- MoW2GeSi5 [Cm]: DFT (LDA) (remark: doubtful: it includes the strain energy of another functional's geometry) formation enthalpy -0.4 eV per atom
- ZB GaAs: DFT-PBE crystal density 5.061 g/cm^3, mean nearest-neighbor separation 2.489 Å, a-axis lattice constant 5.747 Å, mean distance between the arsenic site and the 4 closest atoms 2.489 Å [experimental value: density 5.32 g/cm³ (zincblende, 300 K), a = 5.653 Å (zincblende, table headed low temperature)]